- H-covered AlN(0001)-2×2 with N adatoms, neutral P atom on N's site, 1.00 nm² cell: HSE06-D3(BJ)//r2SCAN+rVV10 (remark: r2SCAN+rVV10 missed its lab check) segregation energy from the sixth atomic layer to an adatom's place (negative if favourable) -3.30 eV, segregation energy from the sixth atomic layer to the second atomic layer (negative if favourable) -4.03 eV, segregation energy from the sixth atomic layer to the fourth atomic layer (negative if favourable) -0.33 eV
- 2×2 adatom structure of clean Si(111), neutral Sn atom on Si's site, 1.54 nm² slab cell: rev-vdW-DF2//r2SCAN+rVV10 (remark: r2SCAN+rVV10 missed its lab check) segregation energy from the sixth atomic layer to an adatom's place (negative if favourable) -1.26 eV, segregation energy from the sixth atomic layer to the top atomic layer (a site that bears an adatom) (negative if favourable) -0.64 eV, segregation energy from the sixth atomic layer to the top atomic layer (a threefold site) (negative if favourable) -0.75 eV, segregation energy from the sixth atomic layer to the second atomic layer (negative if favourable) -0.42 eV, segregation energy from the sixth atomic layer to the third atomic layer (negative if favourable) -0.19 eV